Computed values

Cr3W6Mo2 [C2/m]
functional: HISS
volume per atom: 15 Å^3/atom